With rev-vdW-DF2, we obtain for an ordered monolayer of the carboxylic acid C5H10O2 (R-COOH → RCOO* + ½ H2, R = butyl) on clean platinum (111) surface (5 molecules per nm², 1 per cell) a number of gauche bonds in the tails of 0 per cell, a mean number of bonds to the surface of 2 per molecule and a mean bond length from the molecule's O to the surface's Pt of 2.12 Å.